Computed values

perovskite SrTiO<sub>3</sub>:Ca (4 Ca_Sr per 8 f.u.), one quasi-random cell, (001) film at +3% biaxial strain, space group Pm by DFT (PBEsol) (remark: not checked against measurements; the perovskite cell's tilts and polarity may come from its cation order; for one orientation of the dopants) → ΔE<sub>strain</sub> relative to the unstrained structure 53.4 meV per formula unit